Simulation summary

In4GaAs2Sb3 (I-4m2) | PBE | cell parameter a: 4.508 angstrom | c: 31.83 angstrom | theoretical density: 5.361 g/cm^3 | average nearest-neighbour interatomic distance: 2.738 angstrom
Ag2PbGeS4 (I-4) | PBEsol | cell parameter a: 5.704 angstrom | c: 11.96 angstrom | theoretical density: 5.323 g/cm^3 | average nearest-neighbour interatomic distance: 2.387 angstrom
ceria (cerium dioxide) (Fm-3m, No. 225) | PBEsol | cell parameter a: 5.398 angstrom | theoretical density: 7.269 g/cm^3 | average nearest-neighbour interatomic distance: 2.337 angstrom [measured: a = 5.411 Å (fluorite, powder, after six TPR/OSC redox cycles, XRD), density = 7.2 g/cm³ (fcc)]
tetragonal TmCo4B4 (P42/nmc, No. 137) | PBE | cell parameter a: 4.986 angstrom | c: 6.935 angstrom [measured: a = 5.009, c = 6.98 Å (298 K)]